Within HSE06 on r²SCAN+rVV10 geometries, a vacuum-separated HfO2 (001) slab containing 6 cation planes and constructed from the tetragonal structure (space group P42/nmc) (indexed in a 3.6 × 3.6 × 5.2 Å basis, double-sided HCl adsorption, 1 per side per 25 Å² cell) (remark: not checked against measurements; the film left that phase as it relaxed, and what it became depends on the search; sensitive to the arrangement of H; the k-mesh can miss a band edge) is found to have an ionization energy of the surface with the higher vacuum level of 8.57 eV, an E_vac − E_VBM at the surface with the lower E_vac of 8.35 eV, an electron affinity of the surface with the higher vacuum level of 3.45 eV, an electron affinity χ at the face with the lower vacuum level of 3.23 eV and a theoretical E_gap (counting any surface states) of 5.12 eV.
Within scalar-relativistic PBE0, an isolated pair of neutral K and Cr atoms (lowest electronic state found, relative to the separate atoms) (remark: not checked against measurements) is found to have an interaction potential at an internuclear distance of 1.1 Å of 50.86 eV, an interaction potential at an internuclear distance of 1.2 Å of 34.51 eV, an interaction potential at an internuclear distance of 1.3 Å of 23.63 eV, an interaction potential at an internuclear distance of 1.4 Å of 16.34 eV, an interaction potential at an internuclear distance of 1.5 Å of 11.17 eV and an interaction potential at an internuclear distance of 1.6 Å of 7.723 eV.
Within optB88-vdW//rev-vdW-DF2, CH3NH2(ads) → CH3NH(ads) + H(ads) on Al-terminated Al3Ta(110) (remark: not checked against measurements) is found to have a reaction energy E_rxn, non-interacting separate adsorbates of -0.26 eV.
Within r²SCAN + transition-state theory, H interstitial in amorphous InGaZnO4 (cooling rate 3 K/ps) (mean across samples) (remark: a learned potential made the glass; the activation energy is too high, to judge by measurements) is found to have a log D (base 10, D in cm²/s) for the +1 charge state at 100 °C of -17.4, a log D (base 10, D in cm²/s) for the +1 charge state at 200 °C of -14.0, a log D (base 10, D in cm²/s) for the +1 charge state at 300 °C of -11.8 and a log D (base 10, D in cm²/s) for the +1 charge state at 400 °C of -10.2.
Within r²SCAN with HSE06 band edges, aluminum replacing zirconium in PZT 50/50 (Pb2ZrTiO6) (No. 160) (under the most favourable growth conditions for the dopant, Δμ_Al = -6.62 eV and Δμ_Zr = -9.04 eV relative to the elemental phases) (remark: not checked against measurements) is found to have a defect formation energy ΔHD,q (q = +1, EF = EV) of 1.27 eV, a defect formation energy ΔHD,q (q = -1, EF = EV) of 1.86 eV and a ΔHf (EF = E_VBM + Eg/2) of -0.08 eV.
A Ga atom (bonded to 5 O; 2.35 Å from the defect) at interstitial H (charge -1; as a hydroxyl; nearest metals Zn at 2.1 Å, Zn at 2.3 Å, Ga at 2.3 Å, In at 2.7 Å and In at 3.0 Å) in amorphous phase of In-Ga-Zn-O with 2:1:1 cation stoichiometry was studied in r2SCAN (remark: such values missed their lab check; a learned potential made the glass; it may ionize in a larger cell; metals trap two of the electrons, and in HSE06 such forms are almost never as stable as charge +1; the sign means little, as η is near 1), where its quadrupole interaction constant C_Q of the ⁷¹Ga nucleus equals -10.5 MHz and its asymmetry parameter η of the electric field gradient tensor equals 0.93.
Within ωB97M-V//ωB97X-D3(BJ), the gas-phase dissociative ionization e⁻ + MgCp(NHMe) → MgCp + NHMe⁺ (rearranged) + 2 e⁻ (remark: not checked against measurements) is found to have a thermodynamic energy threshold E_thr at 0 K of 9.17 eV.
the complexation equilibrium [Zn(C2H4NO2)(H2O)4]⁺ + C2H4NO2⁻ ⇄ [Zn(C2H4NO2)2(H2O)2] + 2 H2O in water (ligand, in any protonation state: glycinate) was studied in ωB97M-V/SMD//B3LYP-D4 with 12 explicit outer waters plus a DLPNO-CCSD(T) correction found without them (remark: the same calculation in ωB97M-V/SMD missed its lab check; the method's mean absolute error on like measurements is 2.3 log units), where its log₁₀ K_bind (25 °C) equals 4.9.